HSE12s run on In₂Al₂AsSb₃(010) surface (No. 1), 8.8 Å thick film finished: ionization potential = 5.18 eV
DFT-LDA run on Y₄S₃O₄ (No. 38), arsenic-for-oxygen substitution (site 2 of 3), 1 of 12 replaced (remark: doubtful: it includes the strain energy of another functional's geometry) finished: substitution energy = 8.92 eV
r2SCAN+SOC run on Pt₃Si (No. 12), silver-for-platinum substitution (site 2 of 3), 1 of 24 replaced (remark: doubtful: it includes the strain energy of another functional's geometry) finished: substitution energy = 0.97 eV
GGA-PBEsol run on Mn₂Pd₆Ag(100) surface (No. 12), 8.2 Å thick film (remark: not the ground state) finished: work function = 4.54 eV
GGA-PBEsol run on Zr₄InGe (No. 124), neutral vacancy on the zirconium sublattice, 24-atom simulation cell finished: density of states within about 0.4 eV of the Fermi level = 0.912 states/eV per atom
r²SCAN run on MnPt₅P (No. 123), silver-for-platinum substitution (11-fold site), 1 of 20 replaced finished: lattice constant a = 3.922 Å, lattice constant c = 6.935 Å, mean distance from the doped site to its 2 nearest neighbours = 2.580 Å, change in volume per atom = 0.649 %
r2SCAN+rVV10 run on Pt₇Cu₂ (No. 162), iron-for-copper substitution, 1 of 6 replaced finished: density of states within about 0.4 eV of the Fermi level = 0.921 states/eV per atom, spin polarisation near the Fermi level = -4.13 %, net spin moment of the cell = 5.285 μB, largest spin moment on one atom = 3.630 μB
DFT-LDA run on MgZn2Te3 (P21), Au substituting for Zn (site 1 of 2), 1 in 8 finished: theoretical widest gap near the Fermi level = 1.040 eV, theoretical gap between filled and empty levels = 0.000 eV
GGA-PBEsol run on Fe₄Co₃Ni₉ (No. 115) finished: density of states within about 0.4 eV of the Fermi level = 0.835 states/eV per atom, spin polarisation near the Fermi level = -47.06 %, shear modulus (Hill average) = 112.8 GPa, Young's modulus (Hill average) = 290.5 GPa, elastic constant C11 = 317.2 GPa, elastic constant C12 = 182.0 GPa
r²SCAN run on SrLaCoH₆ (No. 216), palladium-for-cobalt substitution, 1 of 8 replaced finished: density of states within about 0.4 eV of the Fermi level = 0.071 states/eV per atom, spin polarisation near the Fermi level = 81.36 %, net spin moment of the cell = 13 μB, largest spin moment on one atom = 1.435 μB
r2SCAN+D3(BJ) run on kesterite Cu2ZnSnSe4 (I-4), As substituting for Sn, 1 in 5 (remark: doubtful: the moment doesn't fit the electron count, so bands are partly filled on this k-mesh) finished: theoretical gap between filled and empty levels = 0.000 eV
MACE-MPA-0 (machine-learned potential) run on BaCa₃Ir (No. 166), potassium-for-barium substitution, 1 of 7 replaced finished: substitution energy = 0.15 eV